DFT results

* Cu2NiMg [P4/mmm]: DFT-r2SCAN orbital-resolved DOS at EF for Ni 3d (eV⁻¹ per Ni atom) 0.27, orbital-resolved DOS at EF for Cu 3d (eV⁻¹ per Cu atom) 0.053
* Zn3W2Y4C3 [C2/c]: DFT-r2SCAN orbital-resolved DOS at EF for Y 4d (eV⁻¹ per Y atom) 0.58, orbital-resolved DOS at EF for W 5d (eV⁻¹ per W atom) 0.70, orbital-resolved DOS at EF for Zn 3d (eV⁻¹ per Zn atom) 0.011, orbital-resolved DOS at EF for C 2p (eV⁻¹ per C atom) 0.20
* PtMgCa2O6 [C2/m]: DFT-r2SCAN orbital-resolved DOS at EF for Ca 3d (eV⁻¹ per Ca atom) 0.050, orbital-resolved DOS at EF for Pt 5d (eV⁻¹ per Pt atom) 1.08, orbital-resolved DOS at EF for O 2p (eV⁻¹ per O atom) 0.34
* GaPdMgSr [R3m]: DFT-r2SCAN orbital-resolved DOS at EF for Sr 4d (eV⁻¹ per Sr atom) 0.35, orbital-resolved DOS at EF for Pd 4d (eV⁻¹ per Pd atom) 0.18, orbital-resolved DOS at EF for Ga 4s (eV⁻¹ per Ga atom) 0.042, orbital-resolved DOS at EF for Ga 4p (eV⁻¹ per Ga atom) 0.89
* Zn3Au2Ag [Cmmm]: DFT-r2SCAN orbital-resolved DOS at EF for Ag 4d (eV⁻¹ per Ag atom) 0.029, orbital-resolved DOS at EF for Au 5d (eV⁻¹ per Au atom) 0.051, orbital-resolved DOS at EF for Zn 3d (eV⁻¹ per Zn atom) 0.004
* InAgLa [P-62m]: DFT-r2SCAN orbital-resolved DOS at EF for La 5d (eV⁻¹ per La atom) 0.86, orbital-resolved DOS at EF for La 4f (eV⁻¹ per La atom) 0.074, orbital-resolved DOS at EF for Ag 4d (eV⁻¹ per Ag atom) 0.045, orbital-resolved DOS at EF for In 5s (eV⁻¹ per In atom) 0.024, orbital-resolved DOS at EF for In 5p (eV⁻¹ per In atom) 0.45
* Ir19Y5P12 [P-62m]: DFT-r2SCAN orbital-resolved DOS at EF for Y 4d (eV⁻¹ per Y atom) 0.37, orbital-resolved DOS at EF for Ir 5d (eV⁻¹ per Ir atom) 0.43, orbital-resolved DOS at EF for P 3p (eV⁻¹ per P atom) 0.15
* Fe15Cr2Sm2 [R-3m]: DFT-r2SCAN orbital-resolved DOS at EF for Sm 5d (eV⁻¹ per Sm atom) 0.34, orbital-resolved DOS at EF for Cr 3d (eV⁻¹ per Cr atom) 0.85, orbital-resolved DOS at EF for Fe 3d (eV⁻¹ per Fe atom) 0.48
* Ag3ReCl8 [C222]: r2SCAN+rVV10 orbital-resolved DOS at EF for Ag 4d (eV⁻¹ per Ag atom) 0.50, orbital-resolved DOS at EF for Re 5d (eV⁻¹ per Re atom) 0.56, orbital-resolved DOS at EF for Cl 3p (eV⁻¹ per Cl atom) 0.28
* Ni2CoGa [C2/m]: DFT-r2SCAN orbital-resolved DOS at EF for Ni 3d (eV⁻¹ per Ni atom) 0.66, orbital-resolved DOS at EF for Co 3d (eV⁻¹ per Co atom) 0.77, orbital-resolved DOS at EF for Ga 4s (eV⁻¹ per Ga atom) 0.052, orbital-resolved DOS at EF for Ga 4p (eV⁻¹ per Ga atom) 0.23
* AlCu2Sr [R3m]: DFT-r2SCAN orbital-resolved DOS at EF for Sr 4d (eV⁻¹ per Sr atom) 0.47, orbital-resolved DOS at EF for Cu 3d (eV⁻¹ per Cu atom) 0.10, orbital-resolved DOS at EF for Al 3p (eV⁻¹ per Al atom) 0.73
* Bi3Pd4Ca2 [Cmce]: DFT-r2SCAN orbital-resolved DOS at EF for Ca 3d (eV⁻¹ per Ca atom) 0.17, orbital-resolved DOS at EF for Pd 4d (eV⁻¹ per Pd atom) 0.21, orbital-resolved DOS at EF for Bi 6s (eV⁻¹ per Bi atom) 0.048, orbital-resolved DOS at EF for Bi 6p (eV⁻¹ per Bi atom) 0.41
* ZnMg3Ca2 [R-3m]: DFT-r2SCAN orbital-resolved DOS at EF for Ca 3d (eV⁻¹ per Ca atom) 0.84, orbital-resolved DOS at EF for Zn 3d (eV⁻¹ per Zn atom) 0.004
* Pt3PdSr2Ge4 [P-4m2]: DFT-r2SCAN orbital-resolved DOS at EF for Sr 4d (eV⁻¹ per Sr atom) 0.39, orbital-resolved DOS at EF for Pd 4d (eV⁻¹ per Pd atom) 0.30, orbital-resolved DOS at EF for Pt 5d (eV⁻¹ per Pt atom) 0.30, orbital-resolved DOS at EF for Ge 4s (eV⁻¹ per Ge atom) 0.052, orbital-resolved DOS at EF for Ge 4p (eV⁻¹ per Ge atom) 0.44
* Hf4Se5S [C2/m]: DFT-r2SCAN orbital-resolved DOS at EF for Hf 5d (eV⁻¹ per Hf atom) 0.38, orbital-resolved DOS at EF for Se 4p (eV⁻¹ per Se atom) 0.081, orbital-resolved DOS at EF for S 3p (eV⁻¹ per S atom) 0.017
* BiPd15Y4 [P4/mmm]: DFT-r2SCAN orbital-resolved DOS at EF for Y 4d (eV⁻¹ per Y atom) 0.26, orbital-resolved DOS at EF for Pd 4d (eV⁻¹ per Pd atom) 0.11, orbital-resolved DOS at EF for Bi 6s (eV⁻¹ per Bi atom) 0.019, orbital-resolved DOS at EF for Bi 6p (eV⁻¹ per Bi atom) 0.35